DFT results

| formula | space group | method | elastic shear modulus [GPa] | Young's modulus (Y) [GPa] | Poisson ratio | mass per unit volume [g/cc] | bulk modulus under hydrostatic loading [GPa] | elastic anisotropy (universal index) | expt. |
|---|---|---|---|---|---|---|---|---|---|
| BaInAlF$_6$ | P3m1 | r²SCAN | 19.5 | 51.7 | 0.32 | 5.00 | 45.9 | 0.28 | - |
| phenakite (Be$_2$SiO$_4$) | - | r²SCAN | 104 | 264 | 0.27 | 2.97 | 191 | 0.19 | shear modulus 98.9 GPa (phenacite, single crystal, 298 K, isotropic average), density 3 g/cm³ (phenacite), bulk modulus 212.8 GPa (phenacite, single crystal, 298 K, adiabatic) |
| Sc2Hf | C2/m | r²SCAN | 46.3 | 114 | 0.23 | 6.25 | 70.9 | 0.02 | - |
| Ca2Pt3AgZn4 | P-4m2 | r²SCAN | 22.7 | 63.3 | 0.39 | 9.21 | 94.3 | 0.48 | - |
| Nb$_2$W$_5$Mo$_5$ | C2/m | r²SCAN | 129 | 334 | 0.30 | 13.6 | 276 | 0.18 | - |
| La6GeAs2Se3 | C2/m | r2SCAN+rVV10 | 41.0 | 103 | 0.26 | 6.15 | 70.8 | 1.3 | - |
| La2Au6Ge3 | P-62m | r²SCAN | 16.2 | 45.9 | 0.42 | 11.8 | 93.0 | 4.3 | - |
| Y$_6$BiP$_4$ | Cmcm | r2SCAN+rVV10 | 47.8 | 119 | 0.25 | 5.25 | 78.7 | 0.27 | - |
| Mg$_2$AgZn$_6$ | C2/m | r²SCAN | 27.3 | 73.0 | 0.34 | 6.24 | 71.9 | 3.0 | - |
| MgTiZn4 | Pmmm | r²SCAN | 55.0 | 137 | 0.24 | 5.93 | 87.1 | 0.19 | - |
| BaGe$_2$As$_2$ | P4$_2$mc | r2SCAN+rVV10 | 32.7 | 81.1 | 0.24 | 5.43 | 51.8 | 0.19 | density 5.37 g/cm³ (single crystal, measured density) |
| Ag$_3$CrO$_4$Cl | P4/nmm | r²SCAN | 9.0 | 25.8 | 0.44 | 5.54 | 66.8 | 0.73 | - |